Computed values

compound	symmetry	theory	result
C₁₁H₁₆N₂O₃	P1̄	r²SCAN+rVV10	distance between the nearest hydrogen and nitrogen atoms 1.03 Å; distance between the nearest carbon and hydrogen atoms 1.08 Å; distance between the nearest carbon and oxygen atoms 1.21 Å; C–C nearest-neighbor distance 1.33 Å; distance between the nearest carbon and nitrogen atoms 1.37 Å
KBiF6	Ia-3	r2SCAN	K 3p orbital occupancy per atom 6.0; potassium 3p band centre (filled states only, valence band top at zero) -8.39 eV; Bi 6s orbital occupancy per atom 0.9; bismuth 6s band centre (filled states only, valence band top at zero) -7.21 eV; Bi 6p orbital occupancy per atom 0.8; bismuth 6p band centre (filled states only, valence band top at zero) -2.85 eV
Ba₂Mn₂PuN₆	R3̄m	r2SCAN	average Ba Bader charge 1.51 e; average Mn Bader charge 1.27 e; average Pu Bader charge 2.11 e; average N Bader charge -1.28 e
La₂YIr₂	P4/mbm	r2SCAN	K0 79 GPa
KGd₂NbO₆	C2/m	r²SCAN shifted to the HSE06 gap	refractive index (589 nm, nearly ⊥ ab plane) 2.00; refractive index n at 6° from [100] (λ = 589 nm) 2.01; RI at 589 nm (along b) 2.02
CrTaS₄	P2/m	r²SCAN+rVV10	K0 38 GPa
CaLaO₂(O₂)	Cm	r2SCAN	valence band effective density of states Nv at 300 K 6.7e+19 per cm³; ΔE to next VB (same spin) 0.43 eV; energy spacing ΔE between the α- and β-spin valence-band tops 0.32 eV
FeOF	Pnma	r²SCAN+U	E_f -2.10 eV/atom